DFT results

compound, space group, system, method, remark, result
ScMn2C2, "Fddd, no. 70", -, PBEsol, -, N(E) within ~0.4 eV of EF 0.700 states/eV per atom
HfNb2Cr2N5, "R3m, no. 160", "Cr-site Fe (site 1 of 2), sublattice concentration 1/8", r²SCAN+rVV10, "doubtful: the cells may differ in a second way, such as a distortion that only some of them made, so their differences needn't come from the stated change", N(E) within ~0.4 eV of EF 0.329 states/eV per atom; spin polarization near the Fermi level -1.84 %; M_tot per cell 21.52 Bohr magnetons
CuAl2-type FeGe2, -, "Ge-site Ni, sublattice concentration 1/16", PBEsol, -, N(E) within ~0.4 eV of EF 0.573 states/eV per atom; spin polarization near the Fermi level -23.59 %; M_tot per cell 9.513 Bohr magnetons; maximum site-projected spin moment 1.321 Bohr magnetons
Sc6InS4, "P21/m, no. 11", "neutral In-on-S antisite (site 2 of 2), supercell of 44 atoms", r²SCAN+D3(BJ), -, N(E) within ~0.4 eV of EF 0.528 states/eV per atom
Be2Ru, "P63/mmc, no. 194", -, PBEsol, -, N(E) within ~0.4 eV of EF 0.621 states/eV per atom
Co3NiAs3S5, "R3, no. 146", "Co-site Cu, sublattice concentration 1/6", HSE06, -, N(E) within ~0.4 eV of EF 0.293 states/eV per atom
Ti2NbSi2, "P4/mbm, no. 127", "Ti-site Sc, sublattice concentration 1/12", LDA, -, N(E) within ~0.4 eV of EF 0.566 states/eV per atom
VW4CN4, "P3m1, no. 156", -, rev-vdW-DF2, -, N(E) within ~0.4 eV of EF 0.414 states/eV per atom